First-principles data

| crystal | symmetry | functional | result |
|---|---|---|---|
| C36H12F4N4 | P-1 | r²SCAN+rVV10 | n(C 2p) per atom summed over filled states 2.6; centroid of the occupied C 2p PDOS (E_VBM = 0) -5.28 eV; n(H 1s) per atom summed over filled states 0.7; centroid of the occupied H 1s PDOS (E_VBM = 0) -5.90 eV; n(N 2p) per atom summed over filled states 3.4; centroid of the occupied N 2p PDOS (E_VBM = 0) -3.73 eV |
| La4NiGa | C2/c | r2SCAN | n(Ga 4s) per atom summed over filled states 1.2; barycentre of the filled part of the Ga 4s band referenced to the Fermi energy -5.83 eV; n(Ga 4p) per atom summed over filled states 2.1; barycentre of the filled part of the Ga 4p band referenced to the Fermi energy -1.23 eV |
| BaTi3B4O12 | C2 | r²SCAN+U | n(O 2p) per atom summed over filled states 4.9; centroid of the occupied O 2p PDOS (E_VBM = 0) -5.33 eV |
| InPuSn2Cl8 | P-1 | r²SCAN+U | n(Sn 5s) per atom summed over filled states 1.9; centroid of the occupied Sn 5s PDOS (E_VBM = 0) -4.91 eV; n(Sn 5p) per atom summed over filled states 1.3; n(Cl 3p) per atom summed over filled states 5.4; centroid of the occupied Cl 3p PDOS (E_VBM = 0) -2.87 eV |